Within r2SCAN, tetragonal TiZrSi [#129] (1/1 superlattice) is found to have a V/N of 17.9 Å^3/atom.
Co2HfSiGe [I4mm] (3 + 3 superlattice) was studied in MACE-MPA-0 (machine-learned potential), where its V/N equals 14.0 Å^3/atom.